Simulation summary

At the HISS level, a hafnium vacancy defect next to an oxygen vacancy defect in monoclinic hafnium dioxide (at the O site with 3 Hf neighbors (average distance 2.08 Å), spin moment 0 μB in the 0 charge state and 1 μB in the -1 charge state, with the 0 charge state in a metastable structure) (remark: one charge is never the lowest (negative U); this method missed its lab check) shows a (0/-) defect level above the top of the valence band of 2.32 eV and a (0/-) defect level below the bottom of the conduction band of 4.25 eV.
According to DFT (r2SCAN), Hf on Al's site next to Y on Al's site in wurtzite AlN (P63mc) (in its lowest form at each charge) (remark: its two charges lie on unlike sites or axes; not checked against measurements) has a (+/0) defect level above the top of the valence band of 3.94 eV, a d(E_T − E_V)/dp, +1/0 level of 12 meV/GPa and a pressure coefficient of the energy separation from the (+1/0) level up to the CBM of 30 meV/GPa.
According to DD-RSH-CAM, a sodium-on-silicon substitution in silicon carbodiimide nitride (Si2CN4) (Aea2) has a (2-/3-) defect level above the top of the valence band of 3.62 eV and a (2-/3-) defect level below the bottom of the conduction band of 3.84 eV.
According to hybrid DFT (HSE06), a vacancy of Pt beside an adatom of H in free-standing monolayer 1T-PtSe2 (remark: an unsure charge correction; such values missed their lab check) has a (-/2-) defect level above the top of the valence band of 2.46 eV, a (-/2-) defect level below the bottom of the conduction band of -0.48 eV and a (-1/-2) transition level referenced to vacuum of -3.67 eV.